First-principles data

With B3LYP-D4/C-PCM with no outer waters, we obtain for [Pt(C10H12N2O8)]2- in aqueous media (square planar, singlet, ligand bound by 2 amine N and 2 carboxyl O; ligand, in any protonation state: ethylenediaminetetraacetate) a highest harmonic wavenumber of 3176 cm-1.

Calculations on [VO(NH2OH)(H2O)4]²⁺ in aqueous solution (distorted octahedral, doublet, ligand bound by 1 O on N, protonated at amine N; ligand, in any protonation state: hydroxylamine) with B3LYP-D4/C-PCM with no outer waters yield a highest harmonic wavenumber of 3829 cm-1.

With B3LYP-D4/C-PCM with no outer waters, we obtain for the aqueous [Zn(C2H4NO2)3]⁻ ion (distorted octahedral, singlet, ligand bound by 3 amine N and 3 carboxyl O; ligand, in any protonation state: glycinate) a highest harmonic wavenumber of 3568 cm-1.

With B3LYP-D4/C-PCM with no outer waters, we obtain for aqueous [NbOBr(OH)2(H2O)2] (distorted octahedral, singlet) a highest harmonic wavenumber of 3827 cm-1.

With B3LYP-D4/C-PCM with no outer waters, we obtain for the aqueous species Au(C2H4NO2)(OH)(H2O)⁺ (square planar, singlet, ligand bound by 1 amine N and 1 carboxyl O; ligand, in any protonation state: glycinate) a highest harmonic wavenumber of 3748 cm-1.

With B3LYP-D4/C-PCM with no outer waters, we obtain for [Ge(C3H4O3)(OH)4]2- in aqueous media (octahedral, singlet, ligand bound by 1 alcohol O and 1 carboxyl O; ligand, in any protonation state: L-lactate) a highest harmonic wavenumber of 3810 cm-1.

With B3LYP-D4/C-PCM with no outer waters, we obtain for aqueous [Ag(C3H4N2)2]⁺ (linear, singlet, ligand bound by 2 ring N, protonated at ring N ×2; ligand, in any protonation state: imidazole) a highest harmonic wavenumber of 3595 cm-1.

Calculations on aqueous [Pb(SO4)2(H2O)3]²⁻ (roughly square pyramidal, singlet, ligand bound by 2 sulfuryl O; ligand, in any protonation state: sulfate) with B3LYP-D4/C-PCM with no outer waters yield a highest harmonic wavenumber of 3806 cm-1.

With B3LYP-D4/C-PCM with no outer waters, we obtain for [Cd(CH2N5)(OH)(H2O)4](aq) (distorted octahedral, singlet, ligand bound by 1 ring N; ligand, in any protonation state: 5-aminotetrazolate) a highest harmonic wavenumber of 3836 cm-1.